Calculated properties

| Formula | Space group | Case | Theory | Remark | Result |
|---|---|---|---|---|---|
| bare rutile-phase TiO2(110) slab | - | reaction Ti(HCOO)4* + 4 H* (on O) → Ti vacancy holding 4 H + Ti(HCOO)4(g) at a top Ti atom (originally bonded to 5 O), 1.15 nm² surface cell | RPBE//r2SCAN+rVV10 | not checked against measurements; a state may be metastable; sensitive to the slab's thickness | energy change on desorption of the etch product 0.73 eV |
| In-Ga-Zn oxide (amorphous, 1:1:2 metal atomic ratio) | - | O atom (bonded to 2 In, 1 Ga and 1 Zn; 3.43 Å from the defect) at an O vacancy (charge +2; the missing O was bonded to 2 In and 2 Zn; nearest metals Zn at 2.0 Å, In at 2.4 Å, In at 2.4 Å, Zn at 3.0 Å and Ga at 3.4 Å) | r2SCAN | not checked against measurements; a learned potential made the glass; includes a lasting rearrangement of the glass; without the cell's charged background, about 0.2 eV higher per unit of positive charge; with the core hole its sign may differ | initial-state O 1s core-level binding energy shift relative to the O average in the defect-free film 0.93 eV; O 1s binding energy shift in the initial-state approximation, relative to the same atom without the defect 0.10 eV |
| clean Ge(100)-p(2×2) with buckled dimers vs. amorphous SiO2 with 4.1 OH/nm² | - | initial uptake of methylsilane with no inhibitor, partial pressure of the precursor: 10 Pa | transition-state theory on rev-vdW-DF2//r2SCAN+rVV10 (no better than guessing on published processes) | this method missed its lab check on sticking probabilities; first steps on ideal surfaces, not a film's selectivity; one patch of a glass that a learned potential made; the limits are for a further step that takes 1 s or no time; the slab has a lower form; this approach missed its lab check on selectivity | log10 relative uptake rate (bare Ge vs. SiO2, 400 °C, lower limit) 4.3; log10 relative uptake rate (bare Ge vs. SiO2, 500 °C, lower limit) 2.2; log10 relative uptake rate (bare Ge vs. SiO2, 600 °C, lower limit) 0.7; upper bound on log₁₀[r_uptake(bare Ge)/r_uptake(SiO2)] at T = 400 °C 5.6; upper bound on log₁₀[r_uptake(bare Ge)/r_uptake(SiO2)] at T = 500 °C 5.0; upper bound on log₁₀[r_uptake(bare Ge)/r_uptake(SiO2)] at T = 600 °C 4.6 |
| gas-phase reaction AlH(CH3)Br → AlH(CH3) + Br | - | - | RPBE//PBE0-D3(BJ) | not checked against measurements | Δ_rH(298 K) 400.7 kJ/mol |
| In-Ga-Zn oxide (amorphous, 4:1:1 metal atomic ratio) | - | O atom (of a hydroxyl; neighbours In at 2.07 Å (which has 5 O), In at 2.16 Å (6 O); H at 0.999 Å; 1.0 Å from the defect) at interstitial H (charge +1; as a hydroxyl; nearest metals In at 2.7 Å, In at 2.8 Å, In at 2.9 Å, In at 3.0 Å and In at 3.1 Å) | LAK with a full core hole on r2SCAN geometries | such values missed their lab check; a learned potential made the glass; includes a lasting rearrangement of the glass | chemical shift of the O K absorption edge onset vs. the same atom with the defect absent 2.43 eV; change in oxygen K-edge X-ray absorption centroid energy from that of the same atom without the defect 1.30 eV |
| In-Ga-Zn oxide (amorphous, 3:2:1 metal atomic ratio) | - | O atom (bonded to 1 In, 1 Ga and 1 Zn; 3.27 Å from the defect) at interstitial H (charge -1; as a hydroxyl; nearest metals Zn at 2.5 Å, Ga at 2.5 Å, In at 2.7 Å, In at 2.8 Å and Ga at 3.0 Å) | HSE06 on r2SCAN geometries | such values missed their lab check; a learned potential made the glass; metals trap two of the electrons, and in HSE06 such forms are almost never as stable as charge +1 | ¹⁷O NMR quadrupolar coupling parameter C_Q 4.57 MHz |
| rutile TiO2 with 4 Ti replaced by Al and 2 oxygen vacancies in a supercell of 12 formula units | - | one quasi-random cell, stress-free, space group Pm | HSE06 on r2SCAN+rVV10 geometries | not checked against measurements | calculated band gap 3.73 eV |
| Zn and Ti co-doped wurtzite GaN (12.5% and 12.5% of cation sites, respectively) | - | zero external stress, random alloy modelled by one Ga36Zn6Ti6N48 SQS, no domain walls | HSE06 | not checked against measurements | e33 0.90 C m⁻²; e31 -0.40 C m⁻²; e15 -0.21 C m⁻²; e31,f -0.69 C m⁻² |
| Si3Ge (space group P-4m2) with 4.17% of the Si atoms replaced by In (1.5×10²¹ cm⁻³) | - | ordered alloy, periodic array of neutral dopants, site beside 2 Si and 2 Ge, at the undoped r2SCAN lattice, site symmetry mm2, no spin-orbit coupling | TASK on r2SCAN geometries | not checked against measurements; another form is close in energy, and other methods may prefer it; the mass is rough, as the band is strongly mixed | doped-to-undoped band velocity ratio at the Fermi surface, corrected for supercell band folding 0.98 |
| gaseous IrOI | - | name: iodooxoiridium | CCSD(T)//ωB97X-D3(BJ) | not checked against measurements; a ground state's spin is unsure | VIE 9.36 eV; adiabatic ionization potential 9.33 eV |
| zinc-blende InP | F-43m | Sb on In's site, neutral, 1e20 defects/cm³ | HSE06 (partly with r2SCAN force constants) + T-matrix and Boltzmann transport | the same calculation in r2SCAN missed its lab check; from a small supercell, whose images affect the defect strongly; the force constants are rough | mode-averaged phonon scattering rate at 0.5 THz due solely to defect-induced mass disorder 0.00017 ns⁻¹; mode-averaged phonon scattering rate at 1 THz due solely to defect-induced mass disorder 0.0039 ns⁻¹; mode-averaged phonon scattering rate at 1.5 THz due solely to defect-induced mass disorder 0.044 ns⁻¹; mode-averaged phonon scattering rate at 2 THz due solely to defect-induced mass disorder 0.38 ns⁻¹; mode-averaged phonon scattering rate at 3 THz due solely to defect-induced mass disorder 0.42 ns⁻¹ |
| In-Ga-Zn oxide (amorphous, 4:2:3 metal atomic ratio) | - | In atom (neighbours O at 2.06, 2.16, 2.18 and 2.29 Å; nearest metal Zn at 3.00 Å; 2.11 Å from the defect) with the most spin in its sphere at an O vacancy (charge +1; the missing O was bonded to 3 In and 1 Zn; nearest metals Zn at 2.0 Å, In at 2.1 Å, In at 2.6 Å, In at 3.1 Å and Zn at 3.6 Å) | r2SCAN | not checked against measurements; a learned potential made the glass; it may ionize in a larger cell; this method's Ga and In couplings were 30 to 70% too small in two measured radicals; the isotropic part lacks core polarization; this form is never the stable one in HSE06 | ¹¹⁵In Fermi contact hyperfine coupling 2590 MHz; smallest-magnitude principal value of the ¹¹⁵In hyperfine tensor 2544 MHz; ¹¹⁵In hyperfine interaction along the principal axis of second-strongest coupling 2547 MHz; ¹¹⁵In A-tensor principal value (largest by absolute value) 2678 MHz |
| amorphous SiO2 with 4.1 OH per nm² | - | reaction O-H* + Hf(NMe2)4 → O-Hf(NMe2)3* + HNMe2 (Hf(NMe2)4 = tetrakis(dimethylamido)hafnium) at a full inhibitor layer of bis(dimethylamino)dimethylsilane (bound by SiMe2(NMe2)2 + H* → SiC4H12N* + C2H7N; 2.1 per nm²), less one molecule per cell,, 1.45 nm² cell | ωB97M-V//r2SCAN+rVV10 | not checked against measurements; from a constrained structure, not a true saddle; one patch of a glass that a learned potential made; the reference layer relaxed to a lower form; the slab has a lower form | transition-state energy relative to the separated reactants -0.73 eV; energy barrier with respect to the adsorbed state 0.15 eV |
| Bi_In point defect in suspended monolayer InSe | - | - | dielectric-dependent range-separated hybrid r2SCAN | such values missed their lab check | acceptor ionization energy (0/-1) 2.91 eV; (0/-1) charge transition level below the CBM 0.27 eV; vacuum-referenced (0/-1) charge transition level -4.04 eV |
| hexagonal GeO2 | - | C_i, at the global minimum of its migration energy profile | HSE06 | a rival form or path lies close; not checked against measurements | algebraically smallest eigenvalue of P_ij, the elastic dipole tensor, in the 0 charge state (positive if the crystal expands) 0.6 eV; intermediate principal elastic dipole component, charge 0 (sign convention: positive = expansive) 4.9 eV; largest eigenvalue of the defect force-dipole tensor at charge 0 (positive when the defect expands the lattice) 7.4 eV |
| bare tungsten(110) | - | reaction [C7H7N]H* + Hf(NMe2)4 → [C7H7N]Hf(NMe2)3* + HNMe2 (Hf(NMe2)4 = tetrakis(dimethylamido)hafnium) at a full inhibitor layer of p-toluidine (bound by toluidine → C7H8N* + ½ H2; 2.0 per nm²), A = 1.48 nm², P = 10 Pa | transition-state theory on optB88-vdW//r2SCAN+rVV10 | not checked against measurements; with estimated vibrations | Arrhenius activation energy for reaction from the adsorbed state (250 °C) 0.53 eV; log10 of the rate constant from the adsorbed state in s⁻¹ at 250 °C 3.4; log10 of the backward rate constant (s⁻¹) at 250 °C 7.9; log10 of the reactive sticking coefficient at 250 °C -6.0 |
| InGaZnO4 with an amorphous structure | - | O atom (of a hydroxyl; neighbours Ga at 2.00 Å (which has 5 O), Zn at 2.04 Å (5 O), In at 2.31 Å (5 O); H at 0.972 Å; 0.97 Å from the defect) at interstitial H (charge -1; as a hydroxyl; nearest metals Ga at 2.3 Å, Ga at 2.4 Å, Zn at 2.4 Å, In at 2.6 Å and Zn at 2.7 Å) | LAK ΔSCF on r2SCAN geometries | a learned potential made the glass; it may ionize in a larger cell; metals trap two of the electrons, and in HSE06 such forms are almost never as stable as charge +1; includes a lasting rearrangement of the glass; without the cell's charged background, about 0.2 eV higher per unit of positive charge | O 1s BE shift vs. mean O BE of the defect-free film 0.90 eV |
| an O vacancy near the interface of GeO2 on Ge(001) | - | 0.6 Å into the amorphous GeO2 from interface 1, total charge 0, reaction: Ge-Ge + H2 → Ge-H + H-Ge | HISS + transition-state theory with a kT/h prefactor | one path at one site in one model; the bonds that change differ from those named; may include a change elsewhere in the stack; not checked against measurements | base-10 logarithm of the zero-point-corrected forward rate in s⁻¹ at 125 °C -3.1; base-10 logarithm of the zero-point-corrected forward rate in s⁻¹ at 400 °C 3.7; log10(k_rev/s⁻¹) with zero-point energy correction at 125 °C -14.3; log10(k_rev/s⁻¹) with zero-point energy correction at 400 °C -3.0 |
| 2H-WS2 | - | Li_W | r2SCAN+rVV10 | the spin is unsure | unpaired-electron count n_unp at a net charge of 0 1; on-site magnetic moment of Li in the 0 charge state, integrated over the PAW sphere 0.00 Bohr magnetons |
| gas-phase dissociative ionization e⁻ + SiMe2(OiPr) → SiMe(OiPr) + CH3⁺ + 2 e⁻ | - | - | r2SCAN-D4//ωB97X-D3(BJ) | not checked against measurements | 0 K thermochemical limit for the reaction 12.43 eV |
| clean (111) surface of iridium | - | surface Ir atom (bonded to 9 Ir, and to Cl and Mo of the adsorbate; 0.1 Å above the adsorbate-free surface's top heavy atom; one of 2 alike) beside intact adsorbed MoCl5, surface coverage 0.98 nm⁻² | RPBE ΔSCF on r2SCAN+rVV10 geometries | its lab check passed, but had no case like this; may be in another magnetic state | binding energy of the Ir 4f7/2 photoemission line (zero at the Fermi level, calibrated using one measured line) 60.52 eV; Ir 4f7/2 CLS relative to the substrate component -0.29 eV |
| gas-phase reaction Zr(SiMe3)(OMe)3 → Zr(OMe)3 + SiMe3 | - | - | a collision-limit estimate on ωB97M(2)//PBE0-D3(BJ) | not checked against measurements | upper-limit estimate of log10(k_∞ / s⁻¹) at T = 200 °C -8.0; upper-limit estimate of log10(k_∞ / s⁻¹) at T = 300 °C -3.3; upper-limit estimate of log10(k_∞ / s⁻¹) at T = 400 °C 0.1 |
| initially bare Mo(100), after adsorbing 30.3 F per nm² | - | 0.79 nm² cell | r2SCAN+rVV10 | a rebuilt layer, which a real surface needn't reach; its electronic state is in doubt; r2SCAN+rVV10's magnetism here may be an artefact | initial-state mean Bader charge of the surface molybdenum atoms that go on to bond 1 added F 0.05 e; final-state mean Bader charge of surface molybdenum bonded to 1 added F 0.32 e; initial mean bond distance to back-bonded Mo neighbours, intact bonds, for surface Mo that takes up 1 added F 2.707 Å; mean d(Mo–Mo) of intact back bonds, post-modification, surface Mo with 1 added F 2.697 Å |
| wurtzite AlN with an In cation site fraction of 16.7% and every dopant column along c fully occupied | - | Al40In8N48 cell at its equilibrium lattice parameters | HSE06 | not checked against measurements | unit-cell parameter a 3.174 Å; unit-cell parameter c 5.087 Å |